Computed values

At the DFT (r2SCAN) level, hexagonal Zr₆CrBi₂ (P6̄2m) shows a Zr 4d contribution to N(E_F) in states per eV per Zr atom of 0.80, a Cr 3d contribution to N(E_F) in states per eV per Cr atom of 0.60, a Bi 6s contribution to N(E_F) in states per eV per Bi atom of 0.004 and a Bi 6p contribution to N(E_F) in states per eV per Bi atom of 0.077.
According to DFT (r2SCAN), MgAg3In (P21/c) has an Ag 4d contribution to N(E_F) in states per eV per Ag atom of 0.041, an In 5s contribution to N(E_F) in states per eV per In atom of 0.10 and an In 5p contribution to N(E_F) in states per eV per In atom of 0.53.
At the DFT (r2SCAN) level, Ta4NbSn (C2/m) shows a Ta 5d contribution to N(E_F) in states per eV per Ta atom of 0.86, a Nb 4d contribution to N(E_F) in states per eV per Nb atom of 0.52, a Sn 5s contribution to N(E_F) in states per eV per Sn atom of 0.031 and a Sn 5p contribution to N(E_F) in states per eV per Sn atom of 0.11.
At the DFT (r2SCAN) level, monoclinic Ca₃Ga₂ (C2/c) shows a Ca 3d contribution to N(E_F) in states per eV per Ca atom of 0.40, a Ga 4s contribution to N(E_F) in states per eV per Ga atom of 0.028 and a Ga 4p contribution to N(E_F) in states per eV per Ga atom of 0.67.